DFT results

compound & symmetry & method & remark & top zone-centre optical mode [1/cm] \\
\hline
monoclinic Ta$_{2}$N$_{3}$F & C2/m, monoclinic & r2SCAN & without LO-TO splitting & 922 \\
double perovskite strontium aluminum tantalate & Fm-3m, cubic & r2SCAN & without LO-TO splitting & 868 \\
rhombohedral ordered Na$_{0.5}$Li$_{0.5}$ScO$_{2}$ & R-3m, rhombohedral & r2SCAN & without LO-TO splitting & 641 \\
cubic Sc$_{2}$CdO$_{4}$ & Fd-3m, cubic & r2SCAN & without LO-TO splitting & 639 \\